First-principles data

RPBE//rev-vdW-DF2 gives the reaction Ru(acac)2(CO)2* + H* → Ru(acac)(CO)2* + Hacac* on Ru(0001) precovered with 7.5 H per nm² (1.59 nm² cell, Hacac: acetylacetone (enol), acac: acetylacetonate) (remark: only an estimate, as no saddle converged; the clean surface's cell may differ in width; the clean surface's value is doubtful) a ΔETS relative to the clean surface (gas-phase reference for both) of 1.13 eV.